Q: What does DFT (r2SCAN) give for MgAgGa3 (P21/m)?
A: The density of states at the Fermi level is 0.26 per eV per atom.

Q: What does DFT (r2SCAN) give for Rh$_6$Ni$_2$Nb (C2/m, monoclinic)?
A: The density of states at the Fermi level is 1.12 per eV per atom.

Q: What does DFT (r2SCAN) give for Zn$_3$Pd$_{12}$As (P4/mmm, tetragonal)?
A: The density of states at the Fermi level is 0.88 per eV per atom.

Q: What does DFT (r2SCAN) give for Mg6NiIn3 (Pnnm)?
A: The density of states at the Fermi level is 0.36 per eV per atom.